DFT results

[r2SCAN+rVV10] Se2 V1 [P-6m2, hexagonal]: exfoliation energy = 21.5 meV/Å², exfoliation energy = 69 meV/atom, layer ionisation energy = 5.92 eV, layer electron affinity = 5.28 eV, layer net moment = 1 μB per formula unit
[r2SCAN+rVV10] Ba1 Ir1 Si1 [P4/nmm, tetragonal]: exfoliation energy = 39.4 meV/Å², exfoliation energy = 111 meV/atom, layer states at Fermi level = 1.00 per eV per atom, layer work function = 2.48 eV, layer thickness between outermost nuclei = 5.65 Å
[r2SCAN+rVV10] Hf1 P2 Se6 [R3, rhombohedral]: exfoliation energy = 15.2 meV/Å², exfoliation energy = 61 meV/atom, layer ionisation energy = 6.29 eV
[r2SCAN+rVV10] Pd1 S4 Sn1 [P2/m, monoclinic]: exfoliation energy = 20.0 meV/Å², exfoliation energy = 74 meV/atom, exfoliation energy from a better stacking = 21.3 meV/Å²